Calculated properties

CdHOBr (space group P6_3mc) by PET-OMAD-S (machine-learned potential) (remark: without LO-TO splitting) -> top zone-centre optical mode 3545 cm⁻¹
CsRbOsO2F4 (space group Cm), -1.5% biaxial strain in the (001) plane by DFT-r2SCAN (remark: without LO-TO splitting) -> top zone-centre optical mode 953 cm⁻¹
B3N2P (space group C222) by PET-MAD-S 1.6 (machine-learned potential) (remark: without LO-TO splitting) -> top zone-centre optical mode 1121 cm⁻¹
Pt2TaS2Se4 (space group P3m1) by r2SCAN+rVV10 (remark: without LO-TO splitting) -> top zone-centre optical mode 337 cm⁻¹